(101) face of α-cristobalite (SiO2) bearing 4.9 single silanols (≡Si–OH) per square nanometre, reaction O-SnMe3* + NH3 → O-SnMe2(NH2)* + CH4 (co-reactant's ligand exchange; following O-H* + SnMe4 → O-SnMe3* + CH4; the grafted Sn is bonded to one O of the surface), simulation box cross-sectional area: 1.63 nm2 | transition-state theory on HSE06-D3(BJ)//r2SCAN+rVV10 (remark: r2SCAN+rVV10 missed its lab check on barriers; a higher saddle may lie on the way) | log10 of the rate constant of crossing the barrier in s⁻¹ (from the adsorbed state, 300 °C) -3.3 | log10 of the rate constant of crossing the barrier in s⁻¹ (from the adsorbed state, 400 °C) -1.1
β-Si3N4(0001) terminated with 6.0 NH2/nm² and 6.0 NH/nm², etch step (*N)2(*NH)SiF + HF(g) + H2O(g) → (*N)2SiF2···*NH2 + H2O(g) (HF adding across the Si-N back bond (to *NH), with H2O as the proton's relay), periodic surface cell, 1.50 nm² in area | transition-state theory on r2SCAN+rVV10 (remark: this method missed its lab check on barriers; a lower path may exist) | log10 of the rate constant of crossing the barrier in s⁻¹ (from the adsorbed state, 25 °C) -11.1 | log10 of the rate constant of crossing the barrier in s⁻¹ (from the adsorbed state, 250 °C) -1.0 | log10 of the rate constant of crossing the barrier in s⁻¹ (from the adsorbed state, 600 °C) 4.3